DFT results

r2SCAN+rVV10 run on polar orthorhombic (Pca21) ZrO2 with La on 12.5% of the cation sites and compensating vacancies on 3.12% of the O sites, clamped to the polar phase's (001) plane at 0% biaxial strain, in its own lowest orientation, one quasi-random Zr28La4O62 cell (remark: the best-oriented polar phase is strongly distorted) finished: La effective coordination number = 7.4, average bond distance of La to its bonded neighbors = 2.430 Å, Zr effective coordination number = 6.5, average bond distance of Zr to its bonded neighbors = 2.146 Å, O effective coordination number = 3.3, average bond distance of O to its bonded neighbors = 2.162 Å
r2SCAN+rVV10 run on nonpolar orthorhombic Pbcn polymorph of HfO2 in which La occupies 6.25% of the metal positions and H occupies 3.12% of the anion positions, no applied stress, one SQS realization with cell contents Hf30La2O62H2 finished: La effective coordination number = 6.3, average bond distance of La to its bonded neighbors = 2.362 Å, Hf effective coordination number = 5.8, average bond distance of Hf to its bonded neighbors = 2.079 Å, O effective coordination number = 2.8, average bond distance of O to its bonded neighbors = 2.084 Å
r2SCAN+rVV10 run on antipolar orthorhombic (Pbca) HfO2 with La on 6.25% of the cation sites and Nb on 6.25% of the cation sites, clamped to the polar phase's (001) plane at +2% biaxial strain, in its own lowest orientation, one quasi-random Hf28La2Nb2O64 cell finished: La effective coordination number = 6.8, average bond distance of La to its bonded neighbors = 2.388 Å, Hf effective coordination number = 6.7, average bond distance of Hf to its bonded neighbors = 2.150 Å, Nb effective coordination number = 6.6, average bond distance of Nb to its bonded neighbors = 2.064 Å
r2SCAN+rVV10 run on Pbca HfO2 with 12.5% La on the cation sublattice, charge-compensating vacancies on 3.12% of O sites and plane-by-plane dopant filling of adjacent cation planes perpendicular to the polar phase's c axis, Hf28La4O62 supercell, cell shape and volume relaxed to zero stress finished: La effective coordination number = 7.1, average bond distance of La to its bonded neighbors = 2.429 Å, Hf effective coordination number = 6.5, average bond distance of Hf to its bonded neighbors = 2.128 Å, O effective coordination number = 3.3, average bond distance of O to its bonded neighbors = 2.141 Å